Calculated properties

Q: What does r²SCAN+SOC give for BaBi5 (space group Immm, orthorhombic) (remark: doubtful: it includes the strain energy of another functional's geometry)?
A: The ΔH_f is -0.3 eV atom⁻¹.